Computed values

formula  symmetry  case  theory  remark  result
metal-insulator-metal stack (monoclinic HfO2(001), TaN(001) electrodes)  -  Ta atom (bonded to 5 N at 2.06 to 2.38 Å; 2.1 Å from the defect's centre; in the electrode's outer plane) at an O vacancy (1.9 Å into the monoclinic HfO2(001) from the electrode's outer plane) in a stack  r²SCAN ΔSCF  atoms' shifts narrowly missed their lab check; one small model of the interface; the stack has a lower, rebuilt form; atoms move off their sites  core-level Ta 4f binding-energy shift (relative to the same atom without the defect) -0.29 eV
(0001)-oriented β-Si3N4 with 6.0 F per nm² and 6.0 NH per nm²  -  Al atom (bonded to 3 C, and to F of the surface) of intact adsorbed AlEt3, coverage 0.67 per nm²  HSE06 ΔSCF on r²SCAN+rVV10 geometries  not checked against measurements; at best metastable, as a reacted form is lower  core-level Al 2p3/2 binding-energy shift (relative to Al bonded to 3 C in gaseous AlEt3) -1.26 eV
gas-phase ligand exchange Al(CH3)2Cl + Si(CH3)3(N(CH3)2) → Al(N(CH3)2)(CH3)Cl + Si(CH3)4  -  -  r²SCAN-D4//ωB97X-D3(BJ)  not checked against measurements  reaction enthalpy at 298 K -39.2 kJ/mol
gas-phase dissociation TeCl(NHtBu) → TeCl + NHtBu  -  -  ωB97M-V//ωB97X-D3(BJ)  not checked against measurements  bond dissociation energy at 0 K 2.22 eV
tetragonal TiAl  No. 123  Ar_i migration, at the highest saddle for diffusion in three dimensions, Ar next to 3 Ti and 3 Al, host Al displaced off the lattice sites  r²SCAN  run without spin, though r2SCAN would give the crystal moments  shortest Ar-Ti distance 2.18 Å; shortest Ar-Al distance 2.24 Å; distance of Ar from the nearest ideal Al site (a vacated one) 1.39 Å; length of Ar's hop 1.53 Å
the gas-phase oxidative addition Ir(CH2CHCH2)(CO)3 + N2H4 → Ir(CH2CHCH2)(NH2)2(CO)3  -  -  PBE0-D3(BJ)//ωB97X-D3(BJ)  the same calculation in ωB97M-V missed its lab check on activation energies  activation enthalpy at 298 K (from separated reactants, singlet path) 252.6 kJ/mol
tetragonal SrTiO3  I4/mcm  Co on Ti's site, charge -2, spin 3/2, about Ci symmetry, nucleus: Co with 6 O at 2.05 Å, part of the defect and with the most spin  DD-PBE0 on HSE06 geometries  some of the distortion may be the host's own  net spin on the atom (in its Voronoi cell) 2.692 electrons
amorphous In-Ga-Zn oxide (In:Ga:Zn = 1:4:1)  -  O atom (bonded to 1 In, 1 Ga and 1 Zn; 3.13 Å from the defect) at an O vacancy holding two H (charge +2; as one H on metal and a hydroxyl; the missing O was bonded to 3 Ga; nearest metals Ga at 1.5 Å, Zn at 2.9 Å, Ga at 3.0 Å, Ga at 3.0 Å and Ga at 3.0 Å)  HSE06 on r²SCAN geometries  such values missed their lab check; a learned potential made the glass; includes a lasting rearrangement of the glass  quadrupole coupling C_Q of ¹⁷O 5.41 MHz
NbF5 adsorbed on Si-terminated NbSi2(10-12) precovered with 13.7 F per nm²  -  1.53 nm² cell  optB88-vdW//rev-vdW-DF2  the same calculation in rev-vdW-DF2 missed its lab check on clean surfaces; the surface itself rearranges; an adsorbed state may be short-lived; it may split as it lands; a ligand has nearly left the adsorbed molecule; may include a further rebuilding of the surface; it binds differently on the clean surface  change in adsorption energy from the clean surface (positive if weaker) 0.16 eV
one S atom on free-standing monolayer h-BN with a four-atom hole (one N and its three neighbours)  -  -  HSE06-D3(BJ) on r²SCAN+rVV10 geometries  barely checked against measurements  binding energy (at its deepest site, against the free atom, positive if bound) 6.77 eV
cubic In2O3  -  N_O–Mg_In center, charge +1, spin 1/2, on the In site with 6 O at a mean 2.19 Å, about C1 symmetry, nucleus: Mg with 5 O at 2.02 to 2.12 Å and 1 N at 2.34 Å, part of the defect, 2.34 Å from the atom with the most spin  r²SCAN on HSE06 geometries  the isotropic part lacks core polarization  isotropic ²⁵Mg hyperfine coupling a 4.09 MHz; axial ²⁵Mg hyperfine coupling b (A∥ = a + 2b) -0.27 MHz
the reaction HCHO* → HCO* + H* on Mo(110) precovered with 8.9 Cl per nm²  -  1.12 nm² cell  optB88-vdW//rev-vdW-DF2  the same calculation in rev-vdW-DF2 missed its lab check on clean surfaces' barriers; the layer rearranges into a higher form than its reference, and a lower one may exist  activation barrier from the adsorbed reactant 0.72 eV; reverse activation barrier from the separately adsorbed products 0.74 eV; energy of the transition state less that on the clean surface, both relative to the gas 1.99 eV
Σ9 (221)[1-10] symmetric tilt grain boundary in face-centred cubic Cu with S replacing Cu at the boundary  -  one S atom per 0.39 nm² of boundary, pulled along its normal at 0 K with the lateral lattice held, 80-site bicrystal 5.1 Å across at its narrowest with boundaries 12 Å apart, strain counted from the clean bicrystal's length, tension positive  RPBE  -  normal stress (at 0% strain) -0.6 GPa; normal stress (at 3% strain) 3.4 GPa; normal stress (at 6% strain) 6.3 GPa; normal stress (at 9% strain) 8.1 GPa; normal stress (at 10.5% strain) 8.6 GPa
cubic ordered Mg0.25Zn0.75Se  No. 215  Ar_i, an ordered alloy, with the pure elements as reservoirs  HSE  a lower state may be missing; not checked against measurements  formation energy with Fermi level in mid gap 3.62 eV; most stable charge with Fermi level in mid gap 0.00 e; formation energy with Fermi level at valence band top (charge 0) 3.62 eV
C-type Y2O3  -  Ge_Y–F_O center, charge -1, spin 1/2, on the Y site with 6 O at a mean 2.28 Å, about C1 symmetry, nucleus: O with 1 Ge at 1.92 Å and 3 Y at 2.26 to 2.42 Å, 1.92 Å from the atom with the most spin  DD-PBE0 on HSE06 geometries  -  isotropic ¹⁷O hyperfine coupling a -4.61 MHz; axial ¹⁷O hyperfine coupling b (A∥ = a + 2b) -6.98 MHz; quadrupole coupling eQVzz/h of ¹⁷O -3.12 MHz; net spin on the atom (in its Voronoi cell) 0.050 electrons
gaseous Ru(CO)3(PF3)  -  name: tricarbonyl(trifluorophosphine)ruthenium  G0W0@ωB97X-D3(BJ)//ωB97X-D3(BJ)  not checked against measurements  binding energy of occupied level 1 (counted from the highest, with levels of like energy grouped) 8.3 eV; binding energy of occupied level 2 (counted from the highest, with levels of like energy grouped) 8.6 eV; binding energy of occupied level 3 (counted from the highest, with levels of like energy grouped) 9.5 eV; binding energy of occupied level 4 (counted from the highest, with levels of like energy grouped) 10.4 eV; binding energy of occupied level 5 (counted from the highest, with levels of like energy grouped) 13.2 eV; binding energy of occupied level 6 (counted from the highest, with levels of like energy grouped) 14.7 eV